First-principles data

When the band of the rock of CH3 bonded to Si (mixed with the antisymmetric Si-C stretch of CH3 bonded to Si; the 2nd highest in wavenumber of 3 such; 2 modes per cell) at the reacting site after the step Si-H* + SiMe3(NMe2) → Si-SiMe3* + HNMe2 on Si(100)-(2×1), with one H on each dimer atom (1.2 nm² cell) is calculated with r2SCAN+rVV10 (remark: not checked against measurements; the product may have lower forms), the IR intensity per cell from the dynamic dipole normal to the surface is 2.2 km/mol.
We ran rev-vdW-DF2 on the band of the Hf-N stretch of N bonded to two C and Hf (mixed with the rock of CH3 bonded to C; rock of CH3 bonded to N; the higher in wavenumber of 2 such; 2 modes per cell) at the reacting site after the step N-H* + Hf(NEtMe)4 → N-Hf(NEtMe)3* + HNEtMe on NH₂-terminated α-cristobalite SiO₂(101) (4.9 NH₂/nm²) (cell area 1.6 nm²) (remark: not checked against measurements; one of several forms of this termination; the product may have lower forms) and found that its IR intensity per cell from the dynamic dipole normal to the surface is 5.6 km/mol.